Formula; Space group; Functional; Hole mass (harmonic mean over directions) [m_e]
monoclinic PbCdO₂; P2₁/m, #11; PBE+D3(BJ); 0.847